DFT results

We ran a test of r2SCAN+U's magnetic order (no splitting calculated) on LiFeCrF6 in P4_2nm, No. 102 and found that its HSE06 mean altermagnetic band splitting is 0.000 eV.
As measured, Lu2O2S (P-3m1) has a density of 8.9 g/cm³. When Lu2O2S (lutetium oxysulphide) in P-3m1, No. 164 is calculated with r2SCAN meta-GGA, the mass density is 8.95 g/cm^3, the ΔE vs. competing phases is -96 meV/atom and the crystal binding energy relative to isolated atoms is 6.92 eV per atom.
When BaPr3O4N in Cmc2_1, No. 36 is calculated with DFT (PBE) (remark: 4f moments left out), the net magnetic moment μ is 0.00 μB/atom.
We ran r2SCAN+rVV10 on Cs2AgBiI6 in P-3m1 and found that its net magnetic moment μ is 0.00 μB/atom.
We ran r2SCAN+rVV10 on Ca3Sb2 (tricalcium diantimonide) in I-4, No. 82 (no spin) and found that its average volume per atom is 31.4 A^3/atom.
When SnGeSi2S8 in P-4, No. 81 is calculated with HSE06 hybrid DFT, the calculated bandgap energy is 3.36 eV.
When Ac4C2Br5 in Immm, No. 71 is calculated with r2SCAN+rVV10, the formation energy per atom is -1.61 eV per atom.
We ran r2SCAN meta-GGA on Rb2Cu3ScF12 in P1, No. 1 and found that its spin polarisation of the current along its most favourable direction is 0.0 %, its largest altermagnetic splitting between spin-up and spin-down bands is 0.00 eV, its average altermagnetic (AM) splitting of opposite-spin bands is 0.000 eV and its altermagnetic (AM) stabilisation energy ΔE = min(E_non-AM) − min(E_AM) is -32.1 meV per magnetic atom.
We ran r2SCAN meta-GGA on WON in P21/c and found that its average volume per atom is 10.1 A^3/atom.
When VMoO3F in Amm2 is calculated with HSE06 hybrid DFT, the E_g^HSE06 is 0.25 eV.
When Cs2MnPdCl6 in P4/mmm, No. 123 is calculated with r2SCAN+U+rVV10, the formation energy per atom is -1.66 eV per atom.
We ran DFT (PBE) on CeMg2Cd3Zn in Fmm2, No. 42 and found that its mass density is 6.22 g/cm^3, its ΔE vs. competing phases is 28 meV/atom, its crystal binding energy relative to isolated atoms is 1.70 eV per atom and its DOS at E_F is 1.13 per eV per atom.